[r2SCAN+rVV10] SiO2(101) (α-cristobalite, 4.9 single silanols/nm²), band of the rock of CH2 bonded to C and O (mixed with the O-C stretch of CH2 bonded to C and O; the 2nd highest in wavenumber of 3 such; one mode per cell) at the reacting site after the step O-HfCl3* + glycol → O-HfCl2(OCH2CH2OH)* + HCl (earlier: HfCl4 binds at O-H and loses Cl as HCl), 1.6 nm² surface cell (remark: not checked against measurements; the product may have lower forms): IR band intensity per simulation cell (electric field along the surface normal) = 1.3 km/mol